First-principles data

compound; space group; functional; result
Ca2PdAu6; P-3m1; r2SCAN; "free-carrier plasma energy without interband screening 4.29 eV; quasi-static Q_LSPR (−ε_1/ε_2) at 633 nm 0.35; opaque-surface solar absorptance α_sol 36 %; daylight transmittance of a 10 nm film 28 %; width of the energy range where the principal components of Re ε differ in sign 0.00 eV; mean imaginary part of the interband dielectric function from 800 to 2500 nm 45"
tetragonal copper aluminum silicide Cu5Al2Si; I4/mmm; r2SCAN; "free-carrier plasma energy without interband screening 7.49 eV; lowest of the three principal unscreened plasma energies 7.28 eV; lowest-energy plasmon 17.39 eV; quasi-static Q_LSPR (−ε_1/ε_2) at 633 nm 1.1; opaque-surface solar absorptance α_sol 27 %; daylight transmittance of a 10 nm film 26 %"
Ba5Au2Zn5; C2/m; r2SCAN; "free-carrier plasma energy without interband screening 2.84 eV; lowest of the three principal unscreened plasma energies 2.43 eV; lowest-energy plasmon 7.48 eV; quasi-static Q_LSPR (−ε_1/ε_2) at 633 nm 0.55; opaque-surface solar absorptance α_sol 37 %; daylight transmittance of a 10 nm film 40 %"
Ta5W5Mo2; C2/m; r2SCAN; "free-carrier plasma energy without interband screening 6.00 eV; lowest of the three principal unscreened plasma energies 5.75 eV; quasi-static Q_LSPR (−ε_1/ε_2) at 633 nm 0.08; opaque-surface solar absorptance α_sol 36 %; daylight transmittance of a 10 nm film 21 %; width of the energy range where the principal components of Re ε differ in sign 0.00 eV"
monoclinic intermetallic La2IrPt; P21/m; r2SCAN; "free-carrier plasma energy without interband screening 4.50 eV; lowest of the three principal unscreened plasma energies 4.07 eV; lowest-energy plasmon 11.96 eV; opaque-surface solar absorptance α_sol 46 %; daylight transmittance of a 10 nm film 17 %; width of the energy range where the principal components of Re ε differ in sign 0.00 eV"
monoclinic La6 P2 S1 Se3; C2/m; r²SCAN+rVV10; "free-carrier plasma energy without interband screening 3.75 eV; lowest of the three principal unscreened plasma energies 3.37 eV; lowest-energy plasmon 1.74 eV; extent of the optically clear region above the plasmon energy 0.07 eV; opaque-surface solar absorptance α_sol 53 %; daylight transmittance of a 10 nm film 79 %"
tetragonal intermetallic SrMgInSn2; I-4m2; r2SCAN; "free-carrier plasma energy without interband screening 4.41 eV; lowest of the three principal unscreened plasma energies 3.38 eV; lowest-energy plasmon 11.67 eV; opaque-surface solar absorptance α_sol 45 %; daylight transmittance of a 10 nm film 21 %; width of the energy range where the principal components of Re ε differ in sign 0.00 eV"
hexagonal barium manganese germanide BaMn3Ge2; P63/mmc; r2SCAN; "free-carrier plasma energy without interband screening 2.85 eV; lowest-energy plasmon 12.69 eV; opaque-surface solar absorptance α_sol 56 %; daylight transmittance of a 10 nm film 37 %; width of the energy range where the principal components of Re ε differ in sign 0.00 eV; mean imaginary part of the interband dielectric function from 800 to 2500 nm 18"